First-principles data

According to DFT-HSE06, Zr replacing Pd in β-PdCu (substituted fraction x = 1/16) has a substitutional energy of -1.53 eV. According to DFT-r2SCAN, Hf replacing Mo (15-fold site) in Mo5Si3 (C2/c) (substituted fraction x = 1/20) has a substitutional energy of -0.71 eV. At the DFT-HSE06 level, Sn replacing Al (next to 4 As) in ordered In0.25Al0.75As0.75Sb0.25 (Pm) (substituted fraction x = 1/12) (remark: doubtful: it includes the strain energy of another functional's geometry) shows a substitutional energy of 1.96 eV. At the DFT-r2SCAN level, N replacing O (site 2 of 2) in GeO2 (I-4) (substituted fraction x = 1/24) shows a substitutional energy of 4.64 eV. According to DFT-PBEsol, Ta substituting for Sc (site 1 of 3) in Sc4InBiO (P21/m) (1 in 16) has a substitutional energy of 2.54 eV. At the DFT-PBEsol level, Si substituting for Al (site 1 of 2) in Ga4Al3Sb7 (P1) (1 in 6) (remark: doubtful) shows a substitutional energy of 1.25 eV. According to SevenNet-0 (machine-learned potential), P replacing O (next to 2 Ca and 3 In) in CaIn2O4 (Cmcm) (substituted fraction x = 1/16) has a substitutional energy of 5.19 eV. According to DFT-HSE06, S replacing Se in Ni3Bi2Se2 (I213) (substituted fraction x = 1/8) (remark: doubtful: it includes the strain energy of another functional's geometry) has a substitutional energy of -0.24 eV. At the DFT-HSE06 level, Si replacing Sn in IrSn (P-3m1) (substituted fraction x = 1/18) (remark: doubtful: it includes the strain energy of another functional's geometry) shows a substitutional energy of -0.89 eV. At the DFT-PBEsol level, Sn substituting for Ge (site 2 of 5) in Ge5Si2C9 (P1) (1 in 15) shows a substitutional energy of 1.22 eV. At the DFT-PBEsol level, Cd replacing Mg in Mg4Co (I4/m) (substituted fraction x = 1/20) shows a substitutional energy of -0.17 eV. According to PET-OMat-S (machine-learned potential), Ge replacing Ga in NaGaTe2 (I-42d) (substituted fraction x = 1/8) has a substitutional energy of 1.20 eV.